Computed values

* a free-standing (001) film of 6 cation layers cut from polar orthorhombic (Pca21) HfO2, polar axis c, 1×2 cell, with 2 × (OH⁻ added on the positive face and H⁺ added on the negative face), doped with 1 Ca for Hf and 1 O vacancy per 52 Å² cell, dopants in the outermost cation layer at the polarization's negative face: PBEsol on r2SCAN+rVV10 geometries (remark: not checked against measurements) solution energy (taking up rock-salt CaO and giving off monoclinic HfO2) -0.956 eV per Ca